1. Si(110) with a monolayer of H (one on each outermost Si atom), etch step (*Si)(*SiH)SiBr2 + HBr(g) → (*Si)SiBr3 + *SiH2 (HBr breaking the Si-Si chain bond; once the site has reacted with 1 HBr), simulation box with 1.25 nm² in-plane area: r2SCAN+rVV10 Si-Br distance at the transition state (a bond that the reaction forms) 3.06 Å, Si-H distance at the transition state (a bond that the reaction forms) 1.68 Å, scissile Br–H bond length in the transition structure 2.10 angstrom, TS bond distance of the Si–Si bond cleaved in the reaction 2.80 angstrom, lower-bound value of the transition structure's imaginary frequency 444 cm⁻¹